Calculated properties

Within r²SCAN, Be/4H-SiC(0001) is found to have an interface energy of 2.02 J m⁻².
Within r²SCAN, LaPd$_3$/InP(001) is found to have an interface energy of -0.63 J m⁻².
Within r²SCAN, Ta$_2$Si/Si(111), with Zn segregation is found to have an interface energy of 1.42 J m⁻².
TiSi2 on Si(001), with segregated Li was studied in r²SCAN, where its interface energy equals 1.42 J m⁻².
Within r²SCAN, ZrPt$_3$/ZnO(0001) is found to have an interface energy of -0.06 J m⁻².
OsB2 on 4H-SiC(0001) was studied in r²SCAN, where its interface energy equals 1.77 J m⁻².
Within r²SCAN, Nb$_3$Os/c-BN(110) is found to have an interface energy of 3.78 J m⁻².
Zr$_3$Au/AlGaN$_2$(0001) was studied in r²SCAN, where its interface energy equals -0.32 J m⁻².
Within r²SCAN, RhGe on Ge(110) is found to have an interface energy of 0.96 J m⁻².
Within r²SCAN, HfSi/SiGe(110) is found to have an interface energy of 1.41 J m⁻².
Ta$_5$B$_6$/AlN(10-10) was studied in r²SCAN, where its interface energy equals 2.89 J m⁻².
Within r²SCAN, Hf/diamond(110) is found to have an interface energy of 2.01 J m⁻².
Zr/AlAs(001) was studied in r²SCAN, where its interface energy equals -1.30 J m⁻².
CaAg/Si(111) was studied in r²SCAN, where its interface energy equals 0.18 J m⁻².
Within r²SCAN, NbSi$_2$/4H-SiC(0001) is found to have an interface energy of 2.56 J m⁻².
VPt/β-Ga$_2$O$_3$(001) was studied in r²SCAN, where its interface energy equals 0.68 J m⁻².